Simulation summary

Within HSE06, a W dopant on a Ga site in GaP (net spin 1 μB at charge 0 and 0 μB at charge -1) (remark: such values missed their lab check) is found to have a photoluminescence linewidth at 0 K for recombination of a conduction-band electron with the defect in charge state 0 of 0.12 eV and an emission bandwidth at 0 K for hole capture by a center of charge -1 of 0.12 eV.
An Os interstitial in Si (net spin 1 μB at charge +1 and 2 μB at charge 0) was studied in HSE06 (remark: such values missed their lab check), where its photoluminescence linewidth at 0 K for recombination of a conduction-band electron with the defect in charge state +1 equals 0.05 eV and its emission bandwidth at 0 K for hole capture by a center of charge 0 equals 0.05 eV.
Within HSE06, a Te dopant on an O site in monoclinic HfO2 in #14 (on the O site with 4 Hf neighbours at a mean 2.20 Å, net spin 1 μB at charge +3 and 0 μB at charge +2, in a metastable form at charge +2) (remark: it has rearranged away from the named sites; one charge is never the lowest (negative U); the host also self-traps holes; such values missed their lab check) is found to have an emission bandwidth at 0 K for hole capture by a center of charge +2 of 0.48 eV.
Within HSE06, a pair made of a Sc dopant on a Ga site and a vacant N site in GaN (net spin 0 μB at charge +3 and 1 μB at charge +2, in a metastable form at charge +3) (remark: the pair isn't bound at some charges; such values missed their lab check) is found to have a photoluminescence linewidth at 0 K for recombination of a conduction-band electron with the defect in charge state +3 of 0.38 eV.
Ru on Al's site in wurtzite AlN in P63mc (net spin 1 μB at charge 0 and 2 μB at charge -1) was studied in DD-r2SCAN (remark: the spin is unsure; such values missed their lab check), where its photoluminescence linewidth at 0 K for recombination of a conduction-band electron with the defect in charge state 0 equals 0.59 eV and its emission bandwidth at 0 K for hole capture by a center of charge -1 equals 0.57 eV.
Within DD-r2SCAN, Pt on Ga's site in InGaZnO4 in P2/m (with its cations ordered, net spin 1 μB at charge 0 and 0 μB at charge -1) (remark: such values missed their lab check) is found to have an emission bandwidth at 0 K for hole capture by a center of charge -1 of 0.46 eV.
Within DD-r2SCAN, a vacant Si site in zircon-type HfSiO4 (net spin 1 μB at charge -1 and 2 μB at charge -2, in a metastable form at charge -1) (remark: may be a broken-symmetry spin state; one charge is never the lowest (negative U); the spin is unsure; such values missed their lab check) is found to have a photoluminescence linewidth at 0 K for recombination of a conduction-band electron with the defect in charge state -1 of 0.54 eV and an emission bandwidth at 0 K for hole capture by a center of charge -2 of 0.53 eV.
A Ru dopant on a Zr site in m-ZrO2 (net spin 1 μB at charge -1 and 0 μB at charge -2) was studied in DD-r2SCAN (remark: such values missed their lab check), where its photoluminescence linewidth at 0 K for recombination of a conduction-band electron with the defect in charge state -1 equals 0.50 eV.
A Ga dopant on a Hf site in HfZrO4 in #7 (net spin 1 μB at charge 0 and 0 μB at charge -1) was studied in HISS (remark: the same atoms are lower as another defect; such values missed their lab check), where its photoluminescence linewidth at 0 K for recombination of a conduction-band electron with the defect in charge state 0 equals 0.57 eV.
A H interstitial in zinc-blende SiGe (an ordered alloy, net spin 0 μB at charge +1 and 1 μB at charge 0, in a metastable form at charge 0) was studied in HSE06 (remark: one charge is never the lowest (negative U); such values missed their lab check), where its photoluminescence linewidth at 0 K for recombination of a conduction-band electron with the defect in charge state +1 equals 0.07 eV and its emission bandwidth at 0 K for hole capture by a center of charge 0 equals 0.10 eV.
Within HISS, a Mg dopant on a Si site in alpha-quartz SiO2 (net spin 1 μB at charge -1 and 0 μB at charge -2) (remark: such values missed their lab check) is found to have a photoluminescence linewidth at 0 K for recombination of a conduction-band electron with the defect in charge state -1 of 0.73 eV.
An Ir interstitial in beta-Si3N4 (net spin 0 μB at charge -1 and 1 μB at charge -2) was studied in DD-r2SCAN (remark: one charge is never the lowest (negative U); such values missed their lab check), where its emission bandwidth at 0 K for hole capture by a center of charge -2 equals 0.43 eV.
Within DD-r2SCAN, a substitutional Ta impurity in Ge (net spin 1 μB at charge 0 and 2 μB at charge -1) (remark: such values missed their lab check) is found to have a photoluminescence linewidth at 0 K for recombination of a conduction-band electron with the defect in charge state 0 of 0.05 eV and an emission bandwidth at 0 K for hole capture by a center of charge -1 of 0.05 eV.
A B interstitial in 4H-SiC (net spin 1 μB at charge +2 and 0 μB at charge +1) was studied in HISS (remark: such values missed their lab check), where its photoluminescence linewidth at 0 K for recombination of a conduction-band electron with the defect in charge state +2 equals 0.40 eV and its emission bandwidth at 0 K for hole capture by a center of charge +1 equals 0.55 eV.
An Au interstitial in corundum (Al2O3) (net spin 0 μB at charge +5 and 1 μB at charge +4) was studied in HISS (remark: the same atoms are lower as another defect; one charge is never the lowest (negative U); an unsure charge correction; such values missed their lab check), where its photoluminescence linewidth at 0 K for recombination of a conduction-band electron with the defect in charge state +5 equals 0.87 eV.
A vacancy of O in β-Ga2O3 in C2/m (on the O site with 3 Ga neighbours at a mean 1.91 Å, net spin 1 μB at charge +1 and 0 μB at charge 0, in a metastable form at charge 0) was studied in HISS (remark: one charge is never the lowest (negative U); the host also self-traps holes; such values missed their lab check), where its emission bandwidth at 0 K for hole capture by a center of charge 0 equals 0.55 eV.